r2SCAN run on ScHf (P-6m2, no. 187) finished: Wulff shape elongation = 1.04, flatness of the Wulff construction = 1, Wulff-shape surface energy Σγ_hkl A_hkl/ΣA_hkl = 1.616 J/m2, formation energy of a 5 nm nanoparticle = 0.326 eV per atom, sphericity of the Wulff shape = 0.96
r2SCAN run on Dy3Pt7Ge4 (C2/m, no. 12) finished: Wulff shape elongation = 1.03, flatness of the Wulff construction = 1.08, largest {hkl} Wulff area fraction = 25.3 %, Wulff-shape surface energy Σγ_hkl A_hkl/ΣA_hkl = 1.23 J/m2, formation energy of a 5 nm nanoparticle = -0.848 eV per atom, sphericity of the Wulff shape = 0.94